Calculated properties

Task: estimate the DFT-r2SCAN result for CoRhAl2 (space group P4/mmm, no. 123) (remark: doubtful: it includes the strain energy of another functional's geometry).
Answer: formation energy -0.85 eV per atom

Q: What does MACE-MPA-0 (machine-learned potential) give for TaWS4 (space group P-3m1, no. 164) (remark: doubtful: it includes the strain energy of another functional's geometry)?
A: The formation energy is -0.91 eV per atom.

Q: What does PBE+U give for Cs2CrV4O13 (space group Cm)?
A: The formation energy is -2.31 eV per atom.

Task: estimate the MACE-MPA-0 (machine-learned potential) result for Ta7WC6Si2 (space group Cm, no. 8).
Answer: formation energy -0.36 eV per atom

Q: What does r²SCAN+rVV10 give for GeZrO3 (space group I4/m, no. 87)?
A: The formation energy is -2.55 eV per atom.

Q: What does MACE-MPA-0 (machine-learned potential) give for InScO3 (space group R3, no. 146)?
A: The formation energy is -2.62 eV per atom.

Task: estimate the DFT-PBEsol result for Pb2ZrSnO6 (space group Cm, no. 8).
Answer: formation energy -2.04 eV per atom

Task: estimate the DFT-PBE result for Pt2Ag2AlAs (space group P4mm) (remark: doubtful: it includes the strain energy of another functional's geometry).
Answer: formation energy -0.22 eV per atom

Task: estimate the PBE+D3(BJ) result for NbPF (space group P-6m2).
Answer: formation energy -1.00 eV per atom

Q: What does rVV10 give for AlB5N6 (space group P-62m)?
A: The formation energy is -1.15 eV per atom.

Q: What does PBE+D3(BJ) give for ZrTi2SnS8 (space group C2/m, no. 12)?
A: The formation energy is -1.18 eV per atom.

Task: estimate the DFT-r2SCAN result for BaPbTi2O6 (space group P4/mmm).
Answer: formation energy -3.01 eV per atom

Task: estimate the DFT (LDA) result for W3TiS7Se (space group P3m1, no. 156) (remark: doubtful: it includes the strain energy of another functional's geometry).
Answer: formation energy -1.04 eV per atom

Q: What does DFT (LDA) give for a sheet of Sn2Cd2S3Te (remark: doubtful: it includes the strain energy of another functional's geometry)?
A: The formation energy is -0.30 eV per atom.

Q: What does r²SCAN+rVV10 give for AuCu2Sn (space group Amm2, no. 38) (remark: doubtful: it includes the strain energy of another functional's geometry)?
A: The formation energy is 0.03 eV per atom.

Task: estimate the MACE-MPA-0 (machine-learned potential) result for In2GaAl4P7 (space group Imm2, no. 44).
Answer: formation energy -0.47 eV per atom

Q: What does DFT-PBEsol give for Cd2PdIn (space group F-43m, no. 216)?
A: The formation energy is -0.16 eV per atom.

Task: estimate the PBE+D3(BJ) result for In2Al3As5 (space group C2) (remark: doubtful: it includes the strain energy of another functional's geometry).
Answer: formation energy -0.31 eV per atom

Task: estimate the PBE+D2 result for TiMo7 (space group P2/m, no. 10) (remark: doubtful: it includes the strain energy of another functional's geometry).
Answer: formation energy -0.07 eV per atom

Q: What does DFT-r2SCAN give for Ru4GeP (space group P4mm, no. 99)?
A: The formation energy is -0.11 eV per atom.

Q: What does PBE+D3(BJ) give for Li2PbGeTe4 (space group I-4, no. 82)?
A: The formation energy is -0.34 eV per atom.

Q: What does SevenNet-l3i5 (machine-learned potential) give for Li4GeS3O (space group Cmc21, no. 36)?
A: The formation energy is -1.22 eV per atom.

Q: What does DFT-PBE give for Sc3AlN4 (space group P4/mmm, no. 123) (remark: doubtful: it includes the strain energy of another functional's geometry)?
A: The formation energy is -1.88 eV per atom.

Task: estimate the DFT (LDA) result for Bi3Te2Se (space group P3m1, no. 156) (remark: doubtful: it includes the strain energy of another functional's geometry).
Answer: formation energy -0.21 eV per atom